Computed values

Cu-Sn compound Cu3Sn (P63/mmc), Pb substituting for Cu (Pb_Cu), 1 in every 18 substituted by DFT-LDA (remark: doubtful: it includes the strain energy of another functional's geometry) => substitution energy 2.0 eV
WSi7C8 (Pm), B substituting for C (site 2 of 8), 1 in 16 by DFT (PBEsol) => substitution energy 1.1 eV